First-principles data

## Pt4Cu5Al in No. 2
WC results
DOS within ~0.2 eV of EF: 0.344 states/eV per atom

## (110) Pd4AuZn5 surface in No. 123, film thickness 4.1 Å
HSE06 results
DOS within ~0.2 eV of EF: 0.315 states/eV per atom

## (001) PtSTe surface in No. 11, film thickness 13.4 Å
vdW-DF2 results
DOS within ~0.2 eV of EF: 0.297 states/eV per atom

## Nb4B2SnGe in No. 187
r2SCAN+SOC results
DOS within ~0.2 eV of EF: 0.486 states/eV per atom

## (110) MgGa2 surface in No. 139, film thickness 6.4 Å
HSE06 results
remark: doubtful
DOS within ~0.2 eV of EF: 0.324 states/eV per atom

## SrCrNiP2 in I-4m2, (100) surface, 11.4 Å film
r2SCAN results
DOS within ~0.2 eV of EF: 0.344 states/eV per atom
electron spin polarization in an energy window around EF: 39.25 %
highest spin moment of any atom: 2.994 Bohr magnetons

## Cr4Al, (110) film, about 9 Å thick ({310} on the underlying cubic axes), with Mo for the outermost Cr
HISS results
DOS within ~0.2 eV of EF: 0.454 states/eV per atom

## Ti4Ru5Al in P4/mmm, (101) surface, 11.9 Å film
r2SCAN+SOC results
DOS within ~0.2 eV of EF: 0.354 states/eV per atom

## (101) Hf5Fe4Cu surface in No. 123, film thickness 9.1 Å
HSE06 results
DOS within ~0.2 eV of EF: 0.418 states/eV per atom

## ZrIrAs in No. 44
mBEEF results
DOS within ~0.2 eV of EF: 0.343 states/eV per atom

## (11-20) Sc2SbS surface in No. 160, film thickness 3.7 Å
r2SCAN+SOC results
DOS within ~0.2 eV of EF: 0.626 states/eV per atom

## Pd6Ge2S in No. 189
r2SCAN+SOC results
DOS within ~0.2 eV of EF: 0.351 states/eV per atom

## Ti3Sn, (110) film, roughly 10 angstroms thick
r2SCAN results
DOS within ~0.2 eV of EF: 1.093 states/eV per atom

## (001) BaPdZn2 surface in No. 63, film thickness 11.3 Å
r2SCAN+SOC results
DOS within ~0.2 eV of EF: 0.463 states/eV per atom

## (101) IrAuSn4 surface in No. 123, film thickness 11.3 Å
PBEsol results
DOS within ~0.2 eV of EF: 0.417 states/eV per atom

## Ru4Ni in No. 71
LDA results
DOS within ~0.2 eV of EF: 0.973 states/eV per atom